DFT results

compound; symmetry; method; result
Y8ThC2N4F6; Cm; DFT (r2SCAN); volume per atom 14.8 Å^3/atom
manganese iron silicide MnFe6Si; Cmmm; DFT (r2SCAN); "calculated density 7.47 g/cm3; energy relative to competing phases 84 meV atom⁻¹; atomization energy per atom 4.54 eV/atom; DOS at the Fermi level 0.53 per eV per atom"